Computed values

| crystal | system | method | remark | result |
|---|---|---|---|---|
| hydrolytic Si–N scission by the acid H3O⁺(aq) in a Si(NH2)2(OH)-NHSiH3 cluster representing silicon nitride | associative path, 1 extra explicit water, 1 M etchant | DLPNO-CCSD(T)/CBS//B3LYP-D4 plus ωB97M-V/SMD solvation | this method missed its lab check; the change with temperature is unreliable; probably overstates the barrier, as another protonated group would leave first; with so few waters the barrier may be far off; ωB97M-V's Si-N barriers are far below those from measured etch rates | log10 of the Eyring rate per bond in s⁻¹ (80 °C, 1 mol/L of etchant) -2.8; log10 of the Eyring rate per bond in s⁻¹ (160 °C, 1 mol/L of etchant) -0.3 |
| aqueous Si(OH)3-N(CH3)SiH3 + HF reaction (Si–N cleavage, SiCN cluster model) | 3 additional explicit water molecules, 1 M etchant, associative mechanism | r2SCAN-D4/SMD//B3LYP-D4 | this method missed its lab check; the change with temperature is unreliable; ωB97M-V's Si-N barriers are far below those from measured etch rates | log10 of the Eyring rate per bond in s⁻¹ (80 °C, 1 mol/L of etchant) 6.7 |
| wet-etch step in which aqueous OH⁻ breaks the Si-H bond of the silicon model cluster SiH(SiH3)(OH)-H | 3 additional explicit water molecules, 1 M etchant, associative mechanism | DLPNO-CCSD(T)/CBS//B3LYP-D4 plus ωB97M-V/SMD solvation | this method missed its lab check; the change with temperature is unreliable | log10 of the Eyring rate per bond in s⁻¹ (80 °C, 1 mol/L of etchant) 3.6 |
| aqueous cleavage of the Sn-O bond of Sn(CH3)2(OH)-OSn(OH)2CH3 (a cluster model of a tin-oxo resist) by HF with H3O⁺ | pathway with the new ligand coordinating to the metal first, 3 additional explicit waters, preformed etchant complex at 1 mol/L | r2SCAN-D4/SMD//B3LYP-D4 | this method missed its lab check; the change with temperature is unreliable; a lower path may exist; the metal has fewer neighbors than in many solids, so may react far more easily than its film; the metal may hold too few waters; ωB97M-V's barriers on metals are below measured ones; forms with a further bridge, which can be much lower, were left out | log10 of the Eyring rate per bond in s⁻¹ (80 °C, 1 mol/L of preassociated etchant) 7.7 |
| aqueous-phase Si–O bond scission by H3PO4 + H3O⁺ in the SiO2 model cluster Si(OH)F2-OSiH3 | associative route in 1 M pre-associated etchant with 3 extra explicit solvent waters | ωB97M-V/C-PCM//B3LYP-D4 | this method missed its lab check; the change with temperature is unreliable | log10 of the Eyring rate per bond in s⁻¹ (80 °C, 1 mol/L of preassociated etchant) -1.0; log10 of the Eyring rate per bond in s⁻¹ (160 °C, 1 mol/L of preassociated etchant) -0.5 |
| splitting of Si(CH3)(OH)2–OSiH3 (a cluster mimicking low-k organosilica) at the Si–O bond by F⁻ in water | associative path, 1 extra explicit water, 1 M etchant | DLPNO-CCSD(T)/CBS//B3LYP-D4 plus ωB97M-V/SMD solvation | this method missed its lab check; the change with temperature is unreliable; with so few waters the barrier may be far off | log10 of the Eyring rate per bond in s⁻¹ (80 °C, 1 mol/L of etchant) 7.4 |
| the aqueous cleavage of the Si-C bond of Si(OH)3-CH3 (a cluster model of a low-k organosilicate) by HF | no further explicit waters, etchant at 1 mol/L, associative path | LC-ωPBE-D3(BJ)/SMD//B3LYP-D4 | this method missed its lab check; the change with temperature is unreliable | log10 of the Eyring rate per bond in s⁻¹ (80 °C, 1 mol/L of etchant) -11.8 |
| aqueous-phase Si–O bond cleavage by H2O, aided by NH3, in the SiO_xN_y model cluster Si(NH2)(OH)2-OSiH3 | 3 additional explicit water molecules, 1 M etchant, associative mechanism | ωB97M-V/C-PCM//B3LYP-D4 | this method missed its lab check; the change with temperature is unreliable; probably overstates the barrier, as another protonated group would leave first | log10 of the Eyring rate per bond in s⁻¹ (80 °C, 1 mol/L of etchant) 0.4 |
| the aqueous cleavage of the B-N bond of B(NH2)(OH)-NHB(NH2)2 (a cluster model of boron nitride) by H3PO4 | 3 further explicit waters, etchant at 1 mol/L, associative path | ωB97M-V/C-PCM//B3LYP-D4 | this method missed its lab check; the change with temperature is unreliable; probably overstates the barrier, as another protonated group would leave first | log10 of the Eyring rate per bond in s⁻¹ (80 °C, 1 mol/L of etchant) 6.4; log10 of the Eyring rate per bond in s⁻¹ (160 °C, 1 mol/L of etchant) 5.8 |
| rupture of the Si–N linkage upon OH⁻ attack on Si(NH2)3–NH2 (a molecular model of silicon nitride) in aqueous media | 4 additional explicit water molecules, 1 M etchant, associative mechanism | PBE0-D3(BJ)/SMD//B3LYP-D4 | this method missed its lab check; the change with temperature is unreliable; ωB97M-V's Si-N barriers are far below those from measured etch rates | log10 of the Eyring rate per bond in s⁻¹ (80 °C, 1 mol/L of etchant) 2.0 |
| aqueous cleavage of the Ge-O bond of GeH(GeH3)2-OH (a cluster model of germanium) by acid hydrolysis with H3O⁺ | 3 additional explicit water molecules, 1 M etchant, associative mechanism | PBE0-D3(BJ)/SMD//B3LYP-D4 | this method missed its lab check; the change with temperature is unreliable; rough, as its top isn't a saddle | log10 of the Eyring rate per bond in s⁻¹ (80 °C, 1 mol/L of etchant) 7.5; log10 of the Eyring rate per bond in s⁻¹ (160 °C, 1 mol/L of etchant) 6.9 |
| Ge(OH)F2-GeH3 + F⁻ reaction in water (Ge-Ge cleavage, Ge cluster model) | 3 additional explicit water molecules, 1 M etchant, associative mechanism | PBE0-D3(BJ)/SMD//B3LYP-D4 | this method missed its lab check; the change with temperature is unreliable; B3LYP-D4 and ωB97M-V disagree, so the saddle may be misplaced; ωB97M-V's barriers for Ge and SiGe are far above those from measured etch rates | log10 of the Eyring rate per bond in s⁻¹ (80 °C, 1 mol/L of etchant) -10.1 |
| breaking of the Si-O bond of Si(OH)3-OH by acid hydrolysis with H3O⁺ as the aqueous etchant | 2 additional explicit water molecules, 1 M etchant, associative mechanism | r2SCAN-D4/SMD//B3LYP-D4 | this method missed its lab check; the change with temperature is unreliable; probably too high, as the hydronium must stay beside the bond | log10 of the Eyring rate per bond in s⁻¹ (80 °C, 1 mol/L of etchant) 3.4; log10 of the Eyring rate per bond in s⁻¹ (160 °C, 1 mol/L of etchant) 3.7 |
| In–N bond cleavage in In(OH)2(H2O)-NHIn(OH)2(H2O) (a cluster model of InN) by OH⁻ in aqueous solution | 3 more waters included explicitly, 1 mol dm⁻³ etchant, proceeds by hydrolysis | r2SCAN-D4/SMD//B3LYP-D4 | this method missed its lab check; the metal has fewer neighbors than in many solids, so may react far more easily than its film; the metal may hold too few waters; ωB97M-V's barriers on metals are below measured ones; forms with a further bridge, which can be much lower, were left out | log10 of the Eyring rate per bond in s⁻¹ (25 °C, 1 mol/L of etchant) 2.9 |
| aqueous Al(NH2)2(NH3)-NHAl(NH2)2(NH3) + HF reaction (Al–N cleavage, AlN cluster model) | with 3 extra explicit water molecules and 1 M etchant, route where the new group first attaches to the metal | r2SCAN-D4/SMD//B3LYP-D4 | this method missed its lab check; the change with temperature is unreliable; the metal has fewer neighbors than in many solids, so may react far more easily than its film; the metal may hold too few waters; ωB97M-V's barriers on metals are below measured ones; forms with a further bridge, which can be much lower, were left out | log10 of the Eyring rate per bond in s⁻¹ (80 °C, 1 mol/L of etchant) 5.9 |
| aqueous-phase Ge–Si bond scission by HF + H3O⁺ in the SiGe model cluster Ge(SiH3)3-SiH3 | adduct-free direct pathway, 1 M etchant as a preformed complex, 3 added explicit waters | ωB97M-V/C-PCM//B3LYP-D4 | this method missed its lab check; the change with temperature is unreliable; a lower path may exist; ωB97M-V's barriers for Ge and SiGe are far above those from measured etch rates | log10 of the Eyring rate per bond in s⁻¹ (80 °C, 1 mol/L of preassociated etchant) -17.6 |
| aqueous-phase Sc–N bond scission by HF + H3O⁺ in the ScN model cluster ScF2(H2O)-NHSc(OH)2(H2O) | pathway with the new ligand coordinating to the metal first, 3 additional explicit waters, preformed etchant complex at 1 mol/L | PBE0-D3(BJ)/SMD//B3LYP-D4 | this method missed its lab check; the change with temperature is unreliable; the metal has fewer neighbors than in many solids, so may react far more easily than its film; the metal may hold too few waters; ωB97M-V's barriers on metals are below measured ones; forms with a further bridge, which can be much lower, were left out | log10 of the Eyring rate per bond in s⁻¹ (80 °C, 1 mol/L of preassociated etchant) 5.6 |
| the aqueous oxidation of the Si-Si bond of SiF3-SiH3 (a cluster model of silicon) by H2O2 with F⁻ | 3 further explicit waters, etchant at 1 mol/L, its parts already together, multistep oxidation | PBE0-D3(BJ)/SMD//B3LYP-D4 | this method missed its lab check; the change with temperature is unreliable | log10 of the Eyring rate per bond in s⁻¹ (80 °C, 1 mol/L of preassociated etchant) 4.8 |
| the aqueous oxidation of the Ge-Ge bond of Ge(GeH3)2(OH)-GeH3 (a cluster model of germanium) by H2O2 with NH3 | 3 further explicit waters, etchant at 1 mol/L, its parts already together, multistep oxidation | ωB97M-V/C-PCM//B3LYP-D4 | this method missed its lab check; the change with temperature is unreliable; ωB97M-V's barriers for Ge and SiGe are far above those from measured etch rates | log10 of the Eyring rate per bond in s⁻¹ (80 °C, 1 mol/L of preassociated etchant) -5.1 |
| Ta–O bond cleavage in TaO(OH)2-OTaO(OH)2 (a cluster model of Ta2O5) by HF2⁻ in aqueous solution | with 6 extra explicit water molecules and 1 M etchant, route where the new group first attaches to the metal | r2SCAN-D4/SMD//B3LYP-D4 | this method missed its lab check; the change with temperature is unreliable; rough, as its top isn't a saddle; the metal has fewer neighbors than in many solids, so may react far more easily than its film; the metal may hold too few waters; ωB97M-V's barriers on metals are below measured ones; forms with a further bridge, which can be much lower, were left out | log10 of the Eyring rate per bond in s⁻¹ (80 °C, 1 mol/L of etchant) 3.5 |
| the aqueous oxidation of the Si-H bond of Si-H at a corner of a ten-atom cage cut from silicon and capped with H, as on a (111) face (a cluster model of silicon) by peracetic acid with HF | 3 further explicit waters, etchant at 1 mol/L, its parts already together, one-step oxidation | r2SCAN-D4/SMD//B3LYP-D4 | this method missed its lab check; the change with temperature is unreliable; another saddle is lower in this method | log10 of the Eyring rate per bond in s⁻¹ (80 °C, 1 mol/L of preassociated etchant) -1.2 |
| Ge–O bond cleavage in Ge(OH)3-OSiH3, a cluster model of oxidized SiGe, via acidic hydrolysis with H3O⁺ in aqueous solution | associative path, 1 extra explicit water, 1 M etchant | ωB97M-V/C-PCM//B3LYP-D4 | this method missed its lab check; the change with temperature is unreliable; with so few waters the barrier may be far off | log10 of the Eyring rate per bond in s⁻¹ (80 °C, 1 mol/L of etchant) 3.4; log10 of the Eyring rate per bond in s⁻¹ (160 °C, 1 mol/L of etchant) 3.5 |
| aqueous TaO(OH)2-OTaO(OH)2 + HF reaction (Ta–O cleavage, Ta2O5 cluster model) | 1 more explicit water molecule(s), etchant 1 M, mechanism in which the metal first takes up the new group | ωB97M-V/C-PCM//B3LYP-D4 | this method missed its lab check; the change with temperature is unreliable; the metal has fewer neighbors than in many solids, so may react far more easily than its film; the metal may hold too few waters; ωB97M-V's barriers on metals are below measured ones; forms with a further bridge, which can be much lower, were left out | log10 of the Eyring rate per bond in s⁻¹ (80 °C, 1 mol/L of etchant) 1.1 |
| Si(NH2)3-NH2 + H3PO4 reaction in water (Si–N bond breaking, silicon nitride cluster model) | 2 additional explicit water molecules, 1 M etchant, associative mechanism | r2SCAN-D4/SMD//B3LYP-D4 | this method missed its lab check; the change with temperature is unreliable; ωB97M-V's Si-N barriers are far below those from measured etch rates | log10 of the Eyring rate per bond in s⁻¹ (80 °C, 1 mol/L of etchant) 5.8; log10 of the Eyring rate per bond in s⁻¹ (160 °C, 1 mol/L of etchant) 7.4 |
| W-O bond-breaking step in wet etching of WO3 (modeled by the WO2(OH)-OWO2OH cluster) by liquid water | microsolvated by 2 additional waters, hydrolysis in pure water | r2SCAN-D4/SMD//B3LYP-D4 | this method missed its lab check; the change with temperature is unreliable; rough, as its top isn't a saddle; the metal has fewer neighbors than in many solids, so may react far more easily than its film; the metal may hold too few waters; ωB97M-V's barriers on metals are below measured ones; forms with a further bridge, which can be much lower, were left out | log10 of the Eyring rate per bond in s⁻¹ (80 °C, in pure water) 9.7; log10 of the Eyring rate per bond in s⁻¹ (160 °C, in pure water) 10.2 |
| Ti–O bond cleavage in the titanium silicate cluster model Ti(OH)3–OSi(OH)3 by aqueous H2O2 with the reagent's O–O bond left intact | with 3 extra explicit water molecules and 1 M etchant, route where the new group first attaches to the metal | PBE0-D3(BJ)/SMD//B3LYP-D4 | this method missed its lab check; the change with temperature is unreliable; the metal has fewer neighbors than in many solids, so may react far more easily than its film; the metal may hold too few waters; ωB97M-V's barriers on metals are below measured ones; forms with a further bridge, which can be much lower, were left out | log10 of the Eyring rate per bond in s⁻¹ (80 °C, 1 mol/L of etchant) 6.5 |
| aqueous B(OH)2-OSi(OH)3 + H2O reaction (B-O cleavage, borosilicate glass cluster model) | 1 further explicit water, in pure water, associative path | r2SCAN-D4/SMD//B3LYP-D4 | this method missed its lab check; the change with temperature is unreliable | log10 of the Eyring rate per bond in s⁻¹ (80 °C, in pure water) 1.1; log10 of the Eyring rate per bond in s⁻¹ (160 °C, in pure water) 1.8 |
| aqueous Ga(OH)2(H2O)-OGa(OH)2(H2O) + H3PO4 reaction (Ga–O cleavage, Ga2O3 cluster model) | with 3 extra explicit water molecules and 1 M etchant, route where the new group first attaches to the metal | r2SCAN-D4/SMD//B3LYP-D4 | this method missed its lab check; the change with temperature is unreliable; the metal has fewer neighbors than in many solids, so may react far more easily than its film; the metal may hold too few waters; ωB97M-V's barriers on metals are below measured ones; forms with a further bridge, which can be much lower, were left out | log10 of the Eyring rate per bond in s⁻¹ (80 °C, 1 mol/L of etchant) 9.1; log10 of the Eyring rate per bond in s⁻¹ (160 °C, 1 mol/L of etchant) 9.8 |
| the aqueous cleavage of the Sn-O bond of Sn(OH)2F-OSn(OH)3 (a cluster model of SnO2) by HF2⁻ | 3 further explicit waters, etchant at 1 mol/L, a path on which the metal first binds the new group | LC-ωPBE-D3(BJ)/SMD//B3LYP-D4 | this method missed its lab check; the change with temperature is unreliable; the metal has fewer neighbors than in many solids, so may react far more easily than its film; the metal may hold too few waters; ωB97M-V's barriers on metals are below measured ones; forms with a further bridge, which can be much lower, were left out | log10 of the Eyring rate per bond in s⁻¹ (80 °C, 1 mol/L of etchant) 0.1 |
| the aqueous cleavage of the Si-O bond of SiH(GeH3)2-OH (a cluster model of SiGe) by H3PO4 | 3 further explicit waters, etchant at 1 mol/L, direct path with no adduct | r2SCAN-D4/SMD//B3LYP-D4 | this method missed its lab check; the change with temperature is unreliable | log10 of the Eyring rate per bond in s⁻¹ (80 °C, 1 mol/L of etchant) 3.0; log10 of the Eyring rate per bond in s⁻¹ (160 °C, 1 mol/L of etchant) 3.0 |
| cleavage of the Si–O bond in Si(OH)3-OH by aqueous HF | 6 additional explicit water molecules, 1 M etchant, associative mechanism | LC-ωPBE-D3(BJ)/SMD//B3LYP-D4 | this method missed its lab check; the change with temperature is unreliable | log10 of the Eyring rate per bond in s⁻¹ (80 °C, 1 mol/L of etchant) 1.9 |
| Ta-O bond-breaking step in wet etching of Ta2O5 (modeled by the TaO(OH)2-OTaO(OH)2 cluster) by liquid water | microsolvated by 2 additional waters, hydrolysis in pure water | ωB97M-V/C-PCM//B3LYP-D4 | this method missed its lab check; the change with temperature is unreliable; rough, as its top isn't a saddle; the metal has fewer neighbors than in many solids, so may react far more easily than its film; the metal may hold too few waters; ωB97M-V's barriers on metals are below measured ones; forms with a further bridge, which can be much lower, were left out | log10 of the Eyring rate per bond in s⁻¹ (80 °C, in pure water) 2.2; log10 of the Eyring rate per bond in s⁻¹ (160 °C, in pure water) 4.2 |